Sc₄SiO₈ [C2/m] by r2SCAN => first-shell ⟨d⟩ at the Sc site 2.123 Å
Sc₄CoNi₃Ga₈ [Cm] by r2SCAN => first-shell ⟨d⟩ at the Sc site 3.010 Å
Sc₃SbO₃ [C2/m] by PBEsol => first-shell ⟨d⟩ at the Sc site 2.081 Å
Sc₆S₂Se₂Te₅ [C2/m] by r2SCAN+D3(BJ) => first-shell ⟨d⟩ at the Sc site 2.785 Å